Calculated properties

compound; case; theory; remark; net Co growth per cycle (200 °C) [atoms/nm²]; net Si growth per cycle (200 °C) [atoms/nm²]; net Co growth per cycle (300 °C) [atoms/nm²]; net Si growth per cycle (300 °C) [atoms/nm²]; net Co growth per cycle (400 °C) [atoms/nm²]; net Si growth per cycle (400 °C) [atoms/nm²]
CoSi2 growth by thermal ALD from cobalt acetylacetonate, Co(acac)2, followed by SiH4 on a CoSi2(110) surface terminated by both Co and Si; doses: 10 Pa for 2 s then 100 Pa for 10 s, with 5 s purges, acac: acetylacetonate; a mean-field microkinetic model on RPBE//rev-vdW-DF2 (worse than guessing on published processes); "this model missed its lab check; the model has no sink for the precursor's carbon, so any that stays limits growth; no growth of CoSi2; that may be false, as this functional puts deposition too far uphill"; 0.00; 0.00; 0.00; 0.00; 0.00; 0.00